Simulation summary

matlockite-type PbFBr | HSE06 (remark: doubtful: it includes the strain energy of another functional's geometry) | energy relative to the Cmcm structure -20.78 meV/atom
BrI in Cmcm, started as Cmc21 | PET-OMAD-S (machine-learned potential) (remark: doubtful: it includes the strain energy of another functional's geometry) | energy relative to the Cmcm structure 0.10 meV/atom